{"formula": "Fe2P", "sg": "Pnma", "case": "(100) surface, 11.0 Å film", "xc": "rMS-RPBEl", "work function φ [eV]": 3.7}